DFT results

non-crystalline InGaZnO4, Zn atom (bonded to 3 O; to 4 O without the defect; 2.24 Å from the defect) at an O vacancy (charge 0; the missing O was bonded to 1 In, 1 Ga and 1 Zn; nearest metals In at 1.6 Å, Ga at 1.7 Å, Zn at 2.2 Å, Zn at 3.0 Å and Ga at 3.6 Å)
functional: DFT (r2SCAN)
remark: not checked against measurements; a learned potential made the glass; with the core hole its sign may differ
initial-state chemical shift of the Zn 1s binding energy from its mean in the defect-free film: 0.59 eV
initial-state ΔBE(Zn 1s) vs. the same atom without the defect: 0.80 eV